Co(0001) (clean surface), surface Co atom (bonded to 9 Co, and to 2 N of the adsorbate; level with the adsorbate-free surface's top heavy atom) beside intact adsorbed N2O, adsorption density 1.19 nm⁻² / r2SCAN ΔSCF on r2SCAN+rVV10 geometries (remark: its calibration, in a metal, may not carry over; at best metastable, as a reacted form is lower; about the mean of a spin-split line) / EB(Co 2p3/2) (EF = 0, calibrated to one experimental line): 778.26 eV